We ran r²SCAN on an extra Mg atom in amorphous NbN (relaxed from the largest voids, mean over sites) (remark: a learned potential made the glass) and found that its Bader charge of Mg at the saddle point of the lowest-barrier hop is 1.65 e, its volume enclosed by the zero-flux surfaces around Mg at the lowest-barrier hop's saddle point is 5.2 Å3, its on-site magnetic moment of magnesium at the saddle point of the lowest-activation-energy hop is 0 μB and its distance from Mg to its nearest atom at the easiest hop's saddle is 1.98 Å. When a Mg atom (in C5H5Mg; bonded to 5 C, and to 3 N of the surface) of the adsorbed product of the step N-H* + MgCp2 → N-Mg(C5H5)* + CpH on TiN(111) slab capped by a complete layer of NH in place of the next N plane (adsorbate coverage of 1.08 per nm²) is calculated with r2SCAN on r2SCAN+rVV10 geometries (remark: an idealized termination; the product may have lower forms), the Bader atomic charge q(Mg) in the electronic ground state is 1.65 e, the Bader atomic charge q(Mg) in the core-hole final state, hole charge counted is 2.14 e and the Bader electron gain ΔN of the adsorbate in response to core ionization (overestimates the transferred charge) is 0.42. When interstitial Mg in MoC (P-6m2) is calculated with r²SCAN, the Mg Bader charge is 1.53 e, the Mg magnetic moment is 0 μB, the relaxation volume is 14.8 Å3, the shortest Mg-C interatomic distance is 1.88 Å and the shortest Mg-Mo interatomic distance is 2.32 Å. We ran r²SCAN on Pt substituting for Mg (Pt$_{Mg}$) in MgO (defect charge of -2) and found that its ⟨q$_{Bader}$⟩ over 2 Mg atoms at 3.2 Å from the defect centre is 1.66 e and its ⟨q$_{Bader}$⟩ over 2 Mg atoms at 4.4 Å from the defect centre is 1.66 e. When lone magnesium atom on a free-standing one-layer 1H-WSe$_2$ membrane with a top-side Se vacancy dimer (adatom site after deposition from below) is calculated with r2SCAN+rVV10, the net Bader charge of Mg is 1.02 e, the Hirshfeld spin population of Mg, N↑ − N↓ is 0.68 μB, the net spin moment is 0.0 μB and the nearest-neighbour Mg–Se distance is 2.68 Å. When the Mg–C complex (Mg$_{B}$–C$_{N}$) in zinc-blende BN (charge 0, atom: Mg with 3 N at 1.83 Å and 1 C at 1.91 Å, part of the defect) is calculated with r²SCAN, the ground-state q$_{Bader}$(Mg) is 1.55 e. When an extra Mg atom in amorphous Y2O3 (charge +2, mean over cells) is calculated with r²SCAN (remark: a learned potential made the glass), the q$_{Bader}$(Mg) at the migration saddle is 1.73 e, the net spin moment at the migration saddle point is 0.0 μB, the nearest-neighbour distance of Mg at the migration saddle point is 1.95 Å and the transition-state strain energy of the glass matrix for migration is 5.63 eV. When Mg interstitial in a-SiOCN with 11% H (0 charge state, average over supercells) is calculated with r²SCAN (remark: the glass is a bond-switching model), the q$_{Bader}$(Mg) at the migration saddle is 1.70 e, the net spin moment at the migration saddle point is 0.0 μB, the nearest-neighbour distance of Mg at the migration saddle point is 1.78 Å and the transition-state strain energy of the glass matrix for migration is 5.96 eV. We ran r²SCAN on the S–Mg complex (S$_{O}$–Mg$_{Hf}$) in monoclinic HfO$_2$ (P2$_1$/c) (charge 0, on the O site with 3 Hf at 2.04 to 2.14 Å, atom: Mg with 6 O at 1.96 to 2.39 Å and 1 S at 2.66 Å, part of the defect) and found that its ground-state q$_{Bader}$(Mg) is 1.70 e. When the Zr–Mg complex (Zr$_{Al}$–Mg$_{Al}$) in sapphire (Al$_2$O$_3$) (charge 0, atom: Mg with 6 O at 1.90 to 2.13 Å, part of the defect) is calculated with r²SCAN, the ground-state q$_{Bader}$(Mg) is 1.66 e. We ran r²SCAN on Mg migration by the interstitial mechanism in Mo2N (I41/amd) and found that its Bader charge on Mg in the most stable configuration is 1.57 e, its magnetic moment of Mg in the lowest-energy state is 0 μB, its relaxation volume Ω$_{rel}$ of the lowest-energy state is 18.9 Å3, its shortest Mg–N interatomic distance in the most stable configuration is 2.20 Å and its shortest Mg–Mo interatomic distance in the most stable configuration is 2.34 Å. When an extra Mg atom in amorphous HfO2 (charge +2, mean over cells) is calculated with r²SCAN (remark: a learned potential made the glass), the q$_{Bader}$(Mg) at the migration saddle is 1.74 e, the net spin moment at the migration saddle point is 0.0 μB, the nearest-neighbour distance of Mg at the migration saddle point is 1.90 Å and the transition-state strain energy of the glass matrix for migration is 3.25 eV.